First-principles data

r2SCAN+rVV10 predicts that the reaction MoO2Br* + H2 → MoHO2* + HBr on amorphous Si3N4 surface with 4.3 NH2 and 4.3 NH groups per nm² after MoO2Br2 reacts with N-H* to form N-MoO2Br* and release HBr (in-plane cell area 1.16 nm²) (remark: its edge-sharing tetrahedra may be unusually reactive; one patch of a glass that a learned potential made; the precursor's own reaction is doubtful; the slab has a lower form) has a length of the new Mo-H bond in the product of 1.73 Å.